According to optB88-vdW//rev-vdW-DF2, the reaction Ir(CH2CCH2)(CO)3* → Ir(CO)3* + CH2CCH2* on Si-terminated IrSi(011) (axes b < a < c) (remark: this method puts whole depositions too far uphill) has a reaction energy (each species adsorbed separately) of -0.03 eV. According to r2SCAN+rVV10, MoCl5 adsorbed on a full inhibitor layer of aniline (bound by aniline → C6H6N* + H*; 1.7 per nm²) on bare a-HfO2 (supercell area of 1.19 nm²) (remark: not checked against measurements; includes a rearrangement of the surface; one patch of a glass that a learned potential made) has a molecular adsorption energy (negative if bound) of -2.60 eV.